First-principles data

With r2SCAN, we obtain for a (001)-oriented LaV$_{3}$O$_{9}$ surface (space group P2$_{1}$/m, monoclinic) (top layer 2 O, then VO) a surface energy of 0.42 J/m².